When the reaction O-H* + CoCp2 → O-Co(C5H5)* + CpH (CoCp2 = bis(cyclopentadienyl)cobalt) at a full inhibitor layer of bis(dimethylamino)dimethylsilane (bound by SiMe2(NMe2)2 + H* → SiC4H12N* + C2H7N; 2.1 per nm²), less one molecule per cell, on amorphous SiO2 with 4.1 OH/nm² (1.45 nm² supercell, gas pressure 10 Pa) is calculated with transition-state theory on r2SCAN+rVV10 (remark: not checked against measurements; one patch of a glass that a learned potential made; the reference layer relaxed to a lower form; the slab has a lower form; with estimated vibrations), the EA (Arrhenius) for volatile product desorption at 250 °C is 0.82 eV, the log₁₀ of the Arrhenius prefactor for desorption of the gaseous reaction product, in s⁻¹, at 250 °C is 18.7 and the common logarithm of k_des in s⁻¹ for the volatile product at 250 °C is 10.8.
When the reaction Ru(tmm)(CO)3 → Ru(tmm)(CO)2* + CO (Ru(tmm)(CO)3 = tricarbonyl(trimethylenemethane)ruthenium) on amorphous Si3N4 with 4.3 × 10¹⁴ F/cm² and 4.3 × 10¹⁴ NH/cm² (1.16 nm² supercell, gas pressure 10 Pa) is calculated with transition-state theory on rev-vdW-DF2//r2SCAN+rVV10 (remark: not checked against measurements; its edge-sharing tetrahedra may be unusually reactive; one patch of a glass that a learned potential made; the slab has a lower form; with estimated vibrations), the EA (Arrhenius) for volatile product desorption at 250 °C is 0.13 eV and the common logarithm of k_des in s⁻¹ for the volatile product at 250 °C is 12.0.